Calculated properties

AFQMC gives zinc blende magnesium monosulfide a B0 of 62 GPa. In experiments on MgS (Fm-3m), the bulk modulus is 78.9 GPa.
r2SCAN predicts that monoclinic Ba9Te2Se (C2/m, #12) has an atomic volume of 58 Å³ per atom.
r2SCAN gives K2TeI4 (I4/mmm) a directionally averaged hole effective mass (harmonic mean) of 3.316 m_e.
PBEsol gives trigonal Cs3Br2I (P-3m1, #164) an elastic stiffness coefficient c13 of 9.84 GPa, an elastic stiffness coefficient c33 of 15.38 GPa, an elastic stiffness coefficient c44 of 9.19 GPa, a Poisson's ratio (Voigt–Reuss–Hill average) of 0.303, a vL (polycrystal) of 2.207 km s⁻¹ and an aggregate shear-wave velocity VS of 1.172 km s⁻¹.
optB86b-vdW gives D019 WIr3 a density of states within about 0.4 eV of the Fermi energy of 0.583 states/eV per atom.
PBEsol gives BiTiO3 (R-3c) an atomic volume of 12 Å³ per atom.
PBEsol predicts that orthorhombic Co4Ag (Immm, #71) has a ρ_calc of 9.693 g/cm^3, an average nearest-neighbor distance of 2.417 Å and an avg. distance from Ag to its 12 NNs of 2.659 Å.
LDA predicts that rhombohedral rubidium bisulfide (R3m, #160) (pressure: 3 GPa) has an orientationally averaged electronic relative permittivity εr,∞ of 3.257, a static refractive index n(0) averaged over directions of 1.805 and a birefringence (ne − no) of -0.091.
MACE-MPA-0 (machine-learned potential) predicts that tetragonal Ni2PtCo (P4/mmm, #123) has an elastic stiffness coefficient c44 of 136.3 GPa, a Poisson's ratio (Voigt–Reuss–Hill average) of 0.288, a vL (polycrystal) of 5.306 km s⁻¹, an aggregate shear-wave velocity VS of 2.894 km s⁻¹ and a ΘD (elastic) of 416.2 K.
PET-OMat-S (machine-learned potential) gives cubic Zr6AuSn (Pm-3, #200) (remark: without LO-TO splitting) a maximum zone-center phonon frequency (no LO-TO splitting) of 247 cm-1.
r2SCAN gives cubic Zr4N (Pm-3m, #221) a lattice constant a of 4.560 Å, a ρ_calc of 6.638 g/cm^3 and an average nearest-neighbor distance of 2.469 Å.
PBEsol predicts that MgZnS2 (P3m1) (+3% uniaxial strain along [1-100]) has an elastic strain energy of 3.962 meV/atom and a longitudinal stress in uniaxial tension (+) or compression (−) of 2.061 GPa.
HSE06 predicts that orthorhombic Ru2C (Pnnm, #58) has a ΔEf of 0.3 eV atom⁻¹.
rMS-RPBEl predicts that cubic Li3Au (Fm-3m, #225) has a ΔEf of -0.4 eV atom⁻¹.
r2SCAN+D3(BJ)-ATM gives orthorhombic CaMg2CdO4 (Cmmm, #65) (-3% (001) biaxial strain) a static relative permittivity of 25.
r2SCAN gives monoclinic SrGa4O7 (C2/c, #15) (-0.75% strain applied along the [010] axis) a static relative permittivity of 9.
LDA gives cubic WMnRuAl (F-43m, #216) a ΔEf of -0.3 eV atom⁻¹.
HSE06+D3(BJ) predicts that trigonal W3MoS5Se3 (P3m1, #156) has a ΔEf of -0.9 eV atom⁻¹.
PBEsol gives rhombohedral Sn2SeTe (R-3m, #166) an atomic volume of 29 Å³ per atom.
HSE06 predicts that cubic NiAu2Zn (Fm-3m, #225) has an atomic volume of 15 Å³ per atom.
HSE06 predicts that cubic YIr4In (F-43m, #216) has a computed bandgap energy of 0.0 eV.
vdW-DF2 predicts that tetragonal Ba2CoAgC (P4/mmm, #123) has a density of states within about 0.2 eV of the Fermi energy of 0.675 states/eV per atom.
r2SCAN predicts that tetragonal LaTi2Zn (P4/mmm, #123) (remark: doubtful) has a density of states within about 0.2 eV of the Fermi energy of 0.791 states/eV per atom and a c-axis Drude plasma frequency of 2.541 eV.
r2SCAN gives monoclinic Sr2Mg2Ag2Si3Ge (C2, #5) a ΔEf of -0.4 eV atom⁻¹.